We ran DFT (PBEsol) on P substituting for Ni at the metastable form of the coincidence interface of Si-terminated NiSi2(111) with N-terminated TiN(111) (one solute atom per 0.88 nm², matched at 7:12 surface cells, rotated by 10.9°, TiN strained by -2.8% and -2.8%) (remark: not checked against measurements; an idealized interface, with no sites tried inside the TiN; the clean interface may be only metastable) and found that its minimum segregation energy over all sites, relative to a substitutional site in bulk NiSi2 (negative if bound) is -2.52 eV. When aluminum substituting for silicon at the Σ3 (111)[1-10] symmetric tilt grain boundary in fluorite NiSi2 (one solute atom per 0.88 nm²) is calculated with r2SCAN meta-GGA (remark: not checked against measurements), the minimum segregation energy over all sites, relative to a substitutional site in bulk NiSi2 (negative if bound) is 0.57 eV.